Computed values

- In2O3 in the amorphous phase, H atom (neighbours In at 1.85 Å (which has 5 O); nearest O at 2.69 and 2.76 Å) at interstitial H (charge -1; as H on metal; nearest metals In at 1.9 Å, In at 2.8 Å, In at 2.8 Å, In at 3.1 Å and In at 3.5 Å): HSE06 on r²SCAN geometries (remark: such values missed their lab check, which had only other elements; a learned potential made the glass; usually not the lowest form at this charge) quadrupolar coupling C_Q(²H) 0.042 MHz, η_Q 0.17
- CF2 adsorbed on the Ir (100) facet: rev-vdW-DF2 q_ads (Bader) -0.30 e, ΔΦ (after minus before adsorption) at one adsorbate per 1.19 nm² 0.13 eV, highest adsorbate normal-mode frequency (harmonic approximation) 1016 1/cm
- vacant N site near the boundary between Al2O3 and Al0.25Ga0.75N(0001), 3.5 Å into the Al0.25Ga0.75N from interface 2, the N face, (000-1), of Al0.25Ga0.75N against Al2O3, at a site bonded to 4 Ga, Fermi level at the VBM of Al0.25Ga0.75N, against N2 molecules: HSE06 (remark: one site in one model; not checked against measurements) defect formation energy E_f for q = +2 -0.30 eV, defect formation energy E_f for q = +1 0.61 eV, defect formation energy E_f for q = 0 3.96 eV, defect formation energy E_f for q = -1 7.28 eV
- InGaZnO4 (amorphous, quench rate = 3 K/ps), In atom (neighbours O at 2.05, 2.08, 2.09, 2.26 and 2.45 Å; nearest metal Zn at 2.92 Å; 6.3 Å from the defect) at an O vacancy holding one H (charge 0; as H on metal; the missing O was bonded to 2 In and 1 Ga; nearest metals Ga at 1.7 Å, In at 2.0 Å, In at 2.4 Å, Ga at 3.3 Å and Zn at 3.4 Å): r²SCAN (remark: not checked against measurements; a learned potential made the glass; it may ionize in a larger cell; this method's Ga and In couplings were 30 to 70% too small in two measured radicals; the isotropic part lacks core polarization; this form is never the stable one in HSE06) isotropic hyperfine constant A_iso of ¹¹⁵In 298 MHz, principal ¹¹⁵In hyperfine coupling constant of least magnitude 293 MHz, A_mid(¹¹⁵In) (hyperfine principal value of intermediate magnitude) 294 MHz, ¹¹⁵In hyperfine interaction along the principal axis of strongest coupling 307 MHz
- HfN (Fm-3m), Ir diffusion via vacancies, substituting for N, as a complex with a vacant N site: r²SCAN (remark: not checked against measurements) vacancy–solute binding energy, positive for attraction 0.02 eV
- amorphous In-Ga-Zn-O (In:Ga:Zn = 1:2:1), In atom (bonded to 6 O; 3.63 Å from the defect) at an O vacancy with one H 2.4 Å away (charge -1; as H on metal; the missing O was bonded to 3 Ga; the metals nearest to the vacant site are Ga at 1.4 Å, Zn at 2.0 Å, Ga at 2.3 Å, Zn at 3.0 Å and Ga at 3.2 Å): LAK on r²SCAN geometries (remark: such values missed their lab check, which had only other elements; a learned potential made the glass; metals trap two of the electrons, and in HSE06 such forms are almost never as stable as charge +1; the sign means little, as η is near 1) ¹¹⁵In NQCC (C_Q) 192 MHz
- aqueous [GeCl3(OH)2]⁻/[GeCl3]⁻ redox couple (reduction consumes 2 H⁺ and 2 e⁻ and releases 2 H2O): DLPNO-CCSD(T)/CBS//B3LYP-D4 plus ωB97M-V/SMD solvation with no outer waters (remark: the same calculation in ωB97M-V/SMD missed its lab check; the method's mean absolute error on like measurements is 0.29 V) standard reduction potential vs. SHE 0.23 V
- amorphous In-Ga-Zn-O (In:Ga:Zn = 1:4:1), O atom (of a hydroxyl; neighbours Ga at 2.06 Å (which has 5 O), In at 2.12 Å (5 O); H at 0.993 Å; 0.99 Å from the defect) at interstitial H (charge -1; as a hydroxyl; nearest metals Ga at 2.4 Å, In at 2.4 Å, Ga at 2.5 Å, Zn at 2.6 Å and Ga at 2.7 Å): HSE06 ΔSCF on r²SCAN geometries (remark: a learned potential made the glass; metals trap two of the electrons, and in HSE06 such forms are almost never as stable as charge +1; without the cell's charged background, about 0.2 eV higher per unit of positive charge) O 1s core-level binding energy shift relative to the O average in the defect-free film 0.50 eV
- wurtzite GaN (P63mc), Fe on Ga's site next to Zn on Ga's site, charge -1, spin 5/2, about Cs symmetry, nucleus: Ga with 4 N at 1.94 to 1.95 Å, 3.19 Å from the atom with the most spin, mean of 2 alike, the lower in isotropic coupling's size of 2 such: DD-PBE0 on HSE06 geometries (remark: the isotropic part lacks core polarization) gallium-69 contact hyperfine constant 6.66 MHz, anisotropic part (A∥ − a_iso)/2 of the ⁶⁹Ga hyperfine interaction 0.89 MHz
- TiSi2 (Fddd), randomly placed Hf atoms on Ti sites, 6.2 per 100 lattice sites, or 19% of the Ti sites: r²SCAN on PBEsol geometries estimated relative weight of Ti states in the Fermi-level PDOS 71 %, estimated relative weight of Si states in the Fermi-level PDOS 19 %, estimated relative weight of Hf states in the Fermi-level PDOS 10 %
- gaseous Fe(C10H14O2)(CO)3 (C10H14O2 has SMILES CC(=O)OC1=CCC(C)(C)C=C1), of the crystal in space group P21/c, Z = 4 (primitive cell): rev-vdW-DF2 dipole moment 2.76 D, mean bond length ⟨d(Fe–C)⟩ 1.948 Å
- diamond cubic Si (Fd-3m), Al on Si's site next to Te on Si's site, charge 0, spin 1/2, about C3v symmetry, nucleus: Si with 4 Si at 2.35 to 2.36 Å, 5.76 Å from the atom with the most spin, mean of 6 alike: r²SCAN on HSE06 geometries (remark: the cell is far too small for this state) Voronoi atomic spin population ρ 0.007 electrons
- SeZn, N_Se defect, charge -1, Td symmetry, local vibrational mode: the only one, 3-fold degenerate: PBEsol at r²SCAN's lattice harmonic frequency calculated in the 64-atom host supercell with one k-point 525 1/cm
- OH adsorbate on a clean IrO2(110) substrate, molecularly adsorbed at 0.83 per nm²: vdW-DF2 (remark: the thin slab distorts) closest bonding distance of adsorbate O to surface Ir 1.97 Å
- gas-phase ligand-exchange reaction (C5H5)Mo(CO)2(C3H5) + SiH(CH3)3 → (C5H5)Mo(CO)2H + Si(CH2CHCH2)(CH3)3: transition-state theory with Eckart tunneling on PBE0-D3(BJ)//ωB97X-D3(BJ) (remark: not checked against measurements) base-10 logarithm of the limiting high-pressure rate constant k_∞ in cm³ molecule⁻¹ s⁻¹ at 100 °C -39.9, base-10 logarithm of the limiting high-pressure rate constant k_∞ in cm³ molecule⁻¹ s⁻¹ at 200 °C -34.8, base-10 logarithm of the limiting high-pressure rate constant k_∞ in cm³ molecule⁻¹ s⁻¹ at 300 °C -31.4, base-10 logarithm of the limiting high-pressure rate constant k_∞ in cm³ molecule⁻¹ s⁻¹ at 400 °C -29.0
- 2H-MoS2 (P6_3/mmc), Se_S–H_i complex, 2H polytype, at the measured lattice, charge -1, Cs symmetry, local vibrational mode: the 2nd highest of 3, a bend or wag of H across its bond to S: RPBE ω_harm 723 1/cm
- undercoordinated C site (three Si neighbors, one dangling bond) to which H has been added near the boundary between Al2O3 and 4H-SiC(0001), 1.0 Å from the Al2O3/4H-SiC(000-1) C-face interface (interface 2), on the 4H-SiC side: HSE06 (remark: one site in one model; a lower structure may be missing; a lower state of another sort isn't counted; this method missed its lab check) binding energy (positive if bound) relative to interstitial H 4.8 Å into the 4H-SiC, Fermi level at the VBM of 4H-SiC 2.59 eV, binding energy (positive if bound) relative to interstitial H 4.8 Å into the 4H-SiC, Fermi level at mid-gap of 4H-SiC 3.98 eV, ΔE_b (positive if bound) with respect to H_i 4.8 Å deep in the 4H-SiC, E_F = E_CBM(4H-SiC) 1.27 eV
- the reaction Co(CH2CHCH2)(CO)3* → Co(CH2CHCH)(CO)3* + H* on Co/Si-terminated CoSi(100) precovered with 20.5 Co per nm², 1.56 nm² cell: harmonic transition-state theory on optB88-vdW//rev-vdW-DF2 (remark: the same calculation in rev-vdW-DF2 missed its lab check on clean surfaces' barriers; DFT didn't follow the whole path; may be too fast, as any rise to the separated fragments isn't counted) log10 of the reactive sticking coefficient at 300 °C 0.0
- wurtzite ZnO(10-10) hydroxylated to 3.0 terminal and 3.0 bridging OH plus 3.0 adsorbed H2O per nm², Cl atom (in AlCl2; bonded to Al; one of 2 alike) of the adsorbed product of the step O-H* + AlCl3 → O-AlCl2* + HCl, at a coverage of 0.75/nm²: HSE06 ΔSCF on r²SCAN+rVV10 geometries (remark: not checked against measurements; the product may have lower forms) Cl 2p3/2 binding energy shift relative to Cl bonded to Al in gas-phase AlCl3 -2.76 eV
- amorphous In-Ga-Zn-O (In:Ga:Zn = 2:3:1), In atom (bonded to 6 O; to 5 O without the defect; 3.65 Å from the defect) at an O vacancy holding two H (charge 0; as two H on metals; the missing O was bonded to 1 In and 2 Ga; nearest metals Ga at 1.8 Å, In at 2.2 Å, Ga at 2.4 Å, Ga at 3.4 Å and Ga at 3.8 Å): HSE06 on r²SCAN geometries (remark: such values missed their lab check, which had only other elements; a learned potential made the glass) ¹¹⁵In NQCC (C_Q) -340 MHz
- α-cristobalite SiO2(101) surface with 4.9 single silanol groups per nm², Br atom (bonded to Ta; Br-Ta 2.48 Å; one of 4 alike) of intact adsorbed TaBr5, at a coverage of 0.61/nm²: PBEsol ΔSCF on r²SCAN+rVV10 geometries (remark: not checked against measurements) Br 3d5/2 binding energy shift with respect to the mean Br bonded to Ta in the free TaBr5 molecule (5 atoms) -1.29 eV
- amorphous Al2O3 with 7.2 OH per nm², C atom (in C12H33N4Zr; bonded to 3 H and N; one of 4 alike) of reacted Zr(NEtMe)4 (turned into C12H33N4Zr (with H from the slab, on O)), coverage 0.45 per nm²: r²SCAN ΔSCF on r²SCAN+rVV10 geometries (remark: not checked against measurements; one small patch, and a learned potential made the glass; the surface is metastable, as it has a lower form; other products may be lower) C 1s core-level binding-energy shift relative to C bonded to 3 H and N in gaseous Zr(NEtMe)4, averaged over 4 such atoms 0.07 eV, initial-state part of the C 1s shift (relative to C bonded to 3 H and N in gaseous Zr(NEtMe)4, a mean over 4 such atoms) 0.61 eV, final-state (screening) part of the C 1s shift (relative to C bonded to 3 H and N in gaseous Zr(NEtMe)4, a mean over 4 such atoms) -0.54 eV
- 1L CuLaP2Se6 (CuInP2S6 prototype), in a form with the mobile ion in the middle plane, moved towards the other metal, on the polar form's lattice: GGA-PBEsol (remark: not checked against measurements) E_rel (reference: polar phase) 122.95 meV per 10-atom cell
- luzonite-type AlAs4Ga3, Ta_i defect, ordered alloy: DD-RSH-CAM r_min(Ta–Ga), charge state q = +2 2.68 Å, r_min(Ta–Ga), charge state q = +1 2.62 Å, r_min(Ta–Ga), charge state q = 0 2.60 Å, r_min(Ta–Ga), charge state q = -1 2.57 Å